Formula & Symmetry & Functional & Remark & ΔH$_{mix}$ from the Im$\bar{3}$m end members W and Au [meV per atom] \\
\hline
W$_5$Au$_3$ & #229 & DFT (PBE) & doubtful: the cell and its end members may not have kept one structure & 629.7 \\